DFT results

sinoite (Si2N2O), Si-site Sb (SbSi), charge -1, atom: O with 1 Si at 1.63 Å and 1 Sb at 2.07 Å, 2.1 Å from the defect by DFT (r2SCAN) => ground-state partial charge on oxygen from Bader analysis -1.51 e, O Bader charge variation ΔQ with respect to the perfect lattice 0.13 e
surface reaction SiCl(CH3)2_ads → Si(CH3)2_ads + Cl_ads on single-crystal Ir(111) by harmonic transition-state theory on rev-vdW-DF2 (remark: this method missed its lab check on barriers) => log10 k_fwd (s⁻¹) at 200 °C 8.2, log10 k_fwd (s⁻¹) at 300 °C 9.0, log10 k_fwd (s⁻¹) at 400 °C 9.6, 300 °C reverse rate constant per site at unit coverages, log10(k/s⁻¹) 7.2
non-crystalline InGaZnO4 formed by cooling at 3 kelvin per picosecond, O atom (bonded to 3 In and 1 Zn; 3.34 Å from the defect) at interstitial H (charge -1; as a hydroxyl; nearest metals Ga at 2.4 Å, Ga at 2.4 Å, In at 2.6 Å, In at 2.7 Å and In at 2.9 Å) by DFT (r2SCAN) (remark: not checked against measurements; a learned potential made the glass; metals trap two of the electrons, and in HSE06 such forms are almost never as stable as charge +1; without the cell's charged background, about 0.2 eV higher per unit of positive charge; with the core hole its sign may differ) => O 1s binding energy shift in the initial-state approximation, relative to the O mean in the pristine film 0.38 eV, change in the atom's initial-state O 1s binding energy on introducing the defect -0.07 eV
wurtzite AlN with Ca on 8.33% of the cation sites and Ti on 8.33% of the cation sites, (0001) film at 0% biaxial strain, one quasi-random Al40Ca4Ti4N48 cell by r2SCAN+rVV10 => theoretical density 3.311 g/cm^3, effective IR-active phonon frequency for E ⊥ c 624 1/cm, effective polar phonon frequency for E ∥ c 547 1/cm
AlN, Al-site W (WAl), charge +3, atom: N with 1 W at 1.88 Å and 3 Al at 2.02 Å, 1.9 Å from the defect by HSE06 ΔSCF on r2SCAN geometries (remark: such values missed their lab check) => change in nitrogen 1s binding energy from its perfect-crystal value 3.04 eV
gas-phase dissociative ionization e⁻ + SiH2(NMe3) → SiH2 + NMe3⁺ + 2 e⁻ by B2GP-PLYP-D3(BJ)//ωB97X-D3(BJ) (remark: not checked against measurements) => thermochemical onset at 0 K 9.11 eV
HfZrO4 (space group Pc), Pt on Hf's site, net spin 1 μB at charge -3 and 0 μB at charge -4 by DD-r2SCAN (remark: it has rearranged away from the named sites; one charge is never the lowest (negative U); one vibration describes it poorly; such values missed their lab check) => S (q = -3, from the q = -4 geometry) 99, effective vibrational quantum ħΩ at charge -3 along the generalized coordinate Q between charge states -3 and -4 13 meV, S (q = -4, from the q = -3 geometry) 73, effective vibrational quantum ħΩ at charge -4 along the generalized coordinate Q between charge states -3 and -4 19 meV
parallel bilayer of CdI2-type CaCl2 on InSe in AbbA AbC stacking, sites labeled bottom to top, uppercase for anions and lowercase for cations, strained to the same lattice parameter by HSE06-D3(BJ) on r2SCAN+rVV10 geometries (remark: not checked against measurements) => electrostatic potential difference (vacuum above minus vacuum below) 53.1 mV
one Sn adatom on free-standing 1L 1H-MoS2 with one substitutional Nb (Nb_Mo) by RPBE on r2SCAN+rVV10 geometries (remark: the same calculation in r2SCAN+rVV10 missed its lab check) => adsorption energy at the most stable site, relative to the isolated atom (positive = bound) 2.01 eV, transition-state energy for penetration relative to the free atom 4.97 eV, energy relative to an adatom on the pristine sheet at its deepest site -1.38 eV, energy difference between the penetration transition state and an adatom on the pristine sheet, positive if the transition state is higher 5.60 eV
cubic C (space group Fd-3m), stretched equally in all directions within (100), thickness unconstrained by RPBE => true stress averaged over the two in-plane directions at ε_biax = 0.8% 8.68 GPa, true stress averaged over the two in-plane directions at ε_biax = 2% 20.7 GPa, true stress averaged over the two in-plane directions at ε_biax = 4% 38.4 GPa, true stress averaged over the two in-plane directions at ε_biax = 6% 53.4 GPa, true stress averaged over the two in-plane directions at ε_biax = 8% 65.9 GPa, true stress averaged over the two in-plane directions at ε_biax = 10% 76.3 GPa
wurtzite CdS, Cd-site As (AsCd) by r2SCAN+rVV10 => arsenic Bader net charge at a total defect charge of +3 1.20 e, arsenic Bader net charge at a total defect charge of +2 0.99 e, arsenic Bader net charge at a total defect charge of +1 0.93 e, arsenic Bader net charge at a total defect charge of 0 0.63 e
CuAu-I ordered InGaAs2, Ga-site Zr (ZrGa), In and Ga in alternate (001) planes (the real alloy is mostly random), charge +1, atom: Ga with 4 As at 2.45 to 2.49 Å, 4.2 Å from the defect by DFT (r2SCAN) => ground-state partial charge on gallium from Bader analysis 0.69 e, Ga Bader charge variation ΔQ with respect to the perfect lattice 0.01 e
electron ionization of gaseous BCl(NH2) with neutral loss of BCl to leave NH2⁺ and 2 free electrons by PBE0-D3(BJ)//ωB97X-D3(BJ) (remark: not checked against measurements) => thermochemical onset at 0 K 15.41 eV
reaction Ru(acac)3* → Ru(acac)2* + acac* on Ru(0001) precovered with 1.3 acac per nm², 1.59 nm² cell, acac: acetylacetonate by harmonic transition-state theory on r2SCAN+rVV10//rev-vdW-DF2 (remark: the same calculation in rev-vdW-DF2 missed its lab check on clean surfaces' barriers; the barrier may be too high, as the path starts above the reactants' lowest state; DFT didn't follow the whole path; may be too fast, as any rise to the separated fragments isn't counted) => log10 k_fwd (s⁻¹) at 200 °C 3.5, log10 k_fwd (s⁻¹) at 300 °C 5.2, log10 k_fwd (s⁻¹) at 400 °C 6.4
aqueous conversion of [Sr(OH)(H2O)7]⁺ (distorted square antiprismatic, singlet) to [Sr(OH)(H2O)6]⁺ (pentagonal bipyramidal, singlet), H₂O(l) used to balance the equation by ωB97M-V/SMD//B3LYP-D4 with no outer waters (remark: not checked against measurements) => standard Gibbs free energy change at 25 °C 3.5 kJ/mol
cubic Cu2TiAl (space group Fm-3m), orientation-averaged, single crystal, diffuse surface scattering (p = 0) by RPBE + a Boltzmann size-effect model (remark: not checked against measurements; its bulk resistivity comes from a calculation that missed its lab check) => ρ(295 K) of a square wire, w = h = 5 nm 40.3 uOhm cm, ρ(295 K) of a square wire, w = h = 10 nm 28.1 uOhm cm, ρ(295 K) of a square wire, w = h = 20 nm 22.1 uOhm cm, ρ(295 K) of a square wire, w = h = 50 nm 18.9 uOhm cm
gadolinium-doped wurtzite AlN (33.3% of cation sites), (0001)-oriented film at +3% biaxial strain, single Al32Gd16N48 special quasirandom structure by DFT (LDA) (remark: the same calculation in r2SCAN+rVV10 missed its lab check) => thickness-extensional coupling factor squared, k_t² 18.3 %
O vacancy near an interface of the Hf0.5Zr0.5O2/SiO2/Si(001) stack, 0.8 Å into the amorphous SiO2 from interface 3, the second interface of SiO2 with Hf0.5Zr0.5O2, at a site bonded to 1 Hf + 1 Si + 1 Zr by HISS (remark: one site in one model; the defect moves or rebonds away from this site; not converged with the cell's size; the same calculation in HSE06 missed its lab check) => defect effective U parameter centered on charge state +1 -1.04 eV
clean Si(111)-2×2 with adatoms, band of the Si-Si stretch of SiH3 bonded to Si (mixed with the motion of the slab's own bonds; 2 modes per cell) at the reacting site after the step Si2H6(g) → SiH3* + SiH3* (at an adatom and the nearest rest atom (bare Si and bare Si)), cell covering 1.5 square nanometres by r2SCAN+rVV10 (remark: the product may have lower forms; less sure, as it couples to atoms that were held) => intensity-weighted band center in the harmonic approximation 477 1/cm, harmonic freq. (deuterated, H → D) 466 1/cm
orthorhombic V3PN (space group Cmcm), structure optimized with r2SCAN, axes chosen so that b > c > a by DFT-PBEsol => ballistic-limit conductance per cross-sectional area, current crossing the (001) plane 0.788 ×10¹⁵ S/m², ballistic-limit conductance per cross-sectional area, current crossing the (100) plane 0.759 ×10¹⁵ S/m², ballistic-limit conductance per cross-sectional area, current crossing the (010) plane 0.531 ×10¹⁵ S/m², ballistic-limit conductance per cross-sectional area, current crossing the (110) plane 0.739 ×10¹⁵ S/m², ballistic-limit conductance per cross-sectional area, current crossing the (101) plane 0.785 ×10¹⁵ S/m², ballistic-limit conductance per cross-sectional area, current crossing the (011) plane 0.716 ×10¹⁵ S/m²
cyclic adsorbate CH(SiCl)CHCHCHCH on the Si termination of hexagonal MoSi2(10-11) by r2SCAN+rVV10//rev-vdW-DF2 (remark: the same calculation in rev-vdW-DF2 missed its lab check) => reaction energy of formation from gaseous HCl, SiH4, CH4 and H2 3.88 eV
the aqueous cleavage of the Si-O bond of SiH3-OSiH3 (a cluster model of hydrogen silsesquioxane) by F⁻, 3 further explicit waters, etchant at 1 mol/L, associative path by ωB97M-V/SMD//B3LYP-D4 (remark: this method missed its lab check; the change with temperature is unreliable; rough, as its top isn't a saddle) => Gibbs free energy barrier at 80 °C (largest rise from the reactants or any preceding minimum) 78.6 kJ/mol, log10 k (Eyring, per bond, k in s⁻¹, 80 °C, 1 M etchant) 1.2
Mo (110), bare, Mo(CO)6 adsorbed on a full inhibitor layer of methanethiol (bound by MeSH → CH3S* + ½ H2; 7.8 per nm²), less one molecule per cell,, at a gas pressure of 10 Pa, in a 1.54 nm² simulation cell by transition-state theory on optB88-vdW//r2SCAN+rVV10 (remark: not checked against measurements; with estimated vibrations) => log10 of the equilibrium fractional coverage by the intact molecule at 250 °C, ignoring reactions -7.5
short-circuited Mo(110)/Pca2_1-Hf0.5Zr0.5O2(001)/Mo(110) heterostructure, 8 cation planes thick, ordered alloy, bcc Mo strained to fit the film, abrupt single-domain model, polarization counted from cubic fluorite, with 1/2 O removed and 1/2 N added for each outermost cation at its top interface, polarized toward the top interface by TASK on r2SCAN+rVV10 geometries (remark: not checked against measurements) => internal electric field along the film normal (positive along the polarization) -1.6 MV/cm